Formula & Space group & Theory & Result \\
\hline
VMn2O6 & P42/mnm, no. 136 & r²SCAN+U & lead of parallel spins over the best other order 16 meV per magnetic atom \\
Sc2Be3C3 & P63/mmc & r²SCAN+rVV10 & net magnetic moment 0.00 μB/atom \\
BiYTe3 & R3m, no. 160 & rev-vdW-DF2 & volume 34.2 Å³/atom \\
CoSbS3 & Pnma & HSE06 & calculated band gap 0.95 eV \\
CrUB4 & Pbam, no. 55 & r2SCAN & largest atomic moment 1.37 μB; magnetisation 0.00 T; size of the spin polarisation at Fermi level 0.0 %; lead of parallel spins over the best other order -40 meV per magnetic atom \\
BiAgCa2S4 & Fmmm, no. 69 & r2SCAN & net magnetic moment 0.00 μB/atom \\
KZn4P3 & R-3m & HSE06 & calculated least direct gap 1.42 eV \\
TiCu2O3 & C2/m, no. 12 & HSE06 & volume 13.2 Å³/atom \\
Sc2Rb3Cs3Cl12 & Ia-3d, no. 230 & r²SCAN+rVV10 & formation energy -2.37 eV/atom \\
IrOsTa2Si2 & P21/m, no. 11 & PBE & volume 15.0 Å³/atom \\
Mn3ZnTe4 & I-42m, no. 121 & r²SCAN+rVV10 & calculated least direct gap 1.90 eV \\
K3NaRu2O8 & P-3m1 & r2SCAN & volume 16.6 Å³/atom \\